We ran r2SCAN on the yttrium-tantalum pair (Y_Hf–Ta_Hf) in monoclinic hafnia (charge state 0) and found that its Bader charge of one O atom 3.0 Å from the defect center (higher value of the 2 types at that distance) is -1.27 e, its Q_Hf (Bader, single atom at r = 3.1 Å from the defect centre) is 2.64 e, its Q_O (Bader, single atom at r = 3.3 Å from the defect centre) is -1.36 e, its Q_O (Bader, single atom at r = 3.7 Å from the defect centre) is -1.33 e, its Q_O (Bader, single atom at r = 3.8 Å from the defect centre) is -1.36 e and its Q_O (Bader, single atom at r = 4.0 Å from the defect centre) is -1.33 e.
We ran PBEsol ΔSCF on r²SCAN+rVV10 geometries on an N atom (bonded to 2 C and Zr; one of 3 alike) of intact adsorbed Zr(NEtMe)4 on dehydrated a-SiO₂ (strained, exposed Si sites, 1.4 free OH nm⁻²) (coverage = 0.69/nm2) (remark: not checked against measurements; one small patch, and a learned potential made the glass; the surface is metastable, as it has a lower form; at best metastable, as a reacted form is lower) and found that its ΔE_B(N 1s) relative to N bound to 2 C and Zr in TEMAZr vapor is 0.56 eV.